Computed values

We ran r2SCAN on Mg5CrS6 (No. 12) and found that its n-type DOS effective mass is 5.8 m₀, its effective DOS Nc (T = 300 K) is 3.5e+20 cm⁻³, its separation between the lowest conduction band and the next one of the same spin is 1.00 eV, its effective hole mass is 2.5 m₀, its mdh* is 3.8 m₀ and its VB effective density of states at 300 K is 1.9e+20 cm⁻³.
We ran r2SCAN on Fe4Rh2Pd3 (No. 164) and found that its mean Fe Bader volume is 10.6 Å3, its mean Rh Bader volume is 16.9 Å3 and its mean Pd Bader volume is 16.2 Å3.
We ran r2SCAN on Y4Co3Zn (No. 25) and found that its B0 is 63 GPa.
We ran r2SCAN on PbBeSiO4 (No. 8) and found that its convex hull distance ΔE_hull is 15 meV per atom, its E_coh is 5.77 eV/atom, its D_calc is 5.75 g/cc and its formation energy E_f calculated with spin–orbit coupling (SOC) is -2.492 eV/atom.
When YPd2In3 (No. 71) is calculated with r2SCAN, the principal EFG component Vzz at the Y site is 7.41 ×10²¹ V/m² and the yttrium electric field gradient (EFG) asymmetry parameter is 0.13.
When C17H16Br2N2 (No. 4) is calculated with r2SCAN, the electronic band gap at the r2SCAN level without SOC is 3.44 eV.
When Pd4Pt7Sb (No. 12) is calculated with r2SCAN, the magnetic moment per atom is 0.0 μB/atom.
When BaSr2CoO5 (I4/mcm) is calculated with r2SCAN+U, the mean combined spin moment of each Co atom and the polarization it induces is 5 μB.
When Ba4La2Cu6O13 (Fmmm) is calculated with r2SCAN+U, the magnetic moment per atom is 0.0 μB/atom.
When La3CoC4 (No. 12) is calculated with r2SCAN, the B0 is 99 GPa.
We ran r2SCAN on FrAmNb2O7 (No. 26) and found that its number of electrons in occupied 2p states per O atom is 4.8 and its occupied O 2p band centre relative to the VBM is -3.92 eV.
When Sr4RhPt (No. 15) is calculated with r2SCAN, the volume per atom is 32 Å³/atom.